Simulation summary

In the lab, Sb2Se3 (orthorhombic, Pnma) shows a band gap of 1.2 eV (0 K, approximate). PBE+D3(BJ) predicts that antimony selenide in C2/m (remark: doubtful: the gap is so narrow that the bands may be crossed or inverted) has a calculated energy gap of 0.13 eV.
GGA-PBEsol gives InTlBi2 in P3m1 an average volume per atom of 39.1 Å³/atom.
rev-vdW-DF2 predicts that SnHfO3 in R-3 (-1.5% (0001) biaxial strain) has an out-of-plane strain ε_⊥ for the (0001) orientation of 1.781 %.
DFT-LDA gives ZrAl in P4/mmm an average volume per atom of 18.4 Å³/atom.